ScHfTi2N4 (P3m1, trigonal) by DFT (r2SCAN) → total magnetic moment per atom 0.0 μB/atom
Sc3Ga5O12 (Ia-3d, cubic) by DFT (r2SCAN) → E_f -2.7 eV atom⁻¹
NaLi2Cu3Te3 (Imm2, orthorhombic) by hybrid DFT (HSE06) → average volume per atom 20 A^3/atom
Y2TiAl3 (R-3m, rhombohedral) by DFT (PBEsol) → total magnetic moment per atom 0.0 μB/atom
LuNbO4 (I41/amd, tetragonal) by hybrid DFT (HSE06) → theoretical lowest direct bandgap 5.74 eV, mass per unit volume 6.52 g/cm3, energy relative to competing phases 110 meV per atom
LiDyTi2O6 (R3, rhombohedral) by DFT (r2SCAN) (remark: 4f levels left out) → theoretical band gap 3.6 eV
BiHg2F5 (Pmc21, orthorhombic) by DFT (r2SCAN) (remark: without LO-TO splitting) → highest optical phonon frequency at Γ 458 1/cm
ScZrMo2C4 (P-3m1) by anisotropic Eliashberg theory in r2SCAN → r2SCAN superconducting critical temperature from the anisotropic Eliashberg equations 15.5 K
Sb4Te2Se (R-3m), temperature: 300, doping: 20 by DFT-LDA → two-signed Seebeck coefficient at 300 K 0 μV/K
V3RhH (P42/mmc, tetragonal) by DFT-LDA → total magnetic moment per atom 0.0 μB/atom
MgCuAl (Cmcm, orthorhombic) by DFT (r2SCAN) → average volume per atom 16 A^3/atom
AgBiS2 (P4/nmm, tetragonal) by DFT (r2SCAN) → mass per unit volume 6.41 g/cm3, energy relative to competing phases 104 meV per atom, cohesive energy of the solid 2.98 eV atom⁻¹ [measured: AgBiS2 (matildite, P-3m1): density = 7.07 g/cm³]
demicheleite-(Br) (BiSBr) by r2SCAN+rVV10 → effective hole mass m_h* along the direction of largest mass 2.38 m₀, VB1–VB2 splitting at the VBM 0.33 eV, closest approach in energy of the next band to the lowest conduction band in the vicinity of the CBM 0.00 eV, minimum energy spacing between the highest and second-highest valence bands near the band edge 0.00 eV, max(⟨m_e*⟩, ⟨m_h*⟩) 1.54 m₀, ratio of the larger to the smaller of the average electron and hole effective masses 3.07
ThGeSiN4 (I-4, tetragonal) by DFT (r2SCAN) → optical dielectric constant 5.73, lowest Γ-point optical vibrational wavenumber 137 1/cm, wavenumber of the highest vibrational mode at the Brillouin zone center with TO–LO splitting 952 1/cm, mean infrared-active phonon frequency 189 1/cm
KBa2NH2 (R-3m, rhombohedral) by DFT (r2SCAN) → mass per unit volume 4.00 g/cm3, energy relative to competing phases 21 meV per atom, cohesive energy of the solid 2.95 eV atom⁻¹
AuSnP (Cc, monoclinic) by r2SCAN with spin-orbit coupling → r2SCAN spin splitting at the valence band maximum 98 meV, spin splitting at the bottom of the conduction band with the r2SCAN meta-GGA 76 meV, valley splitting energy at the top of the valence band with the r2SCAN meta-GGA 0.000 meV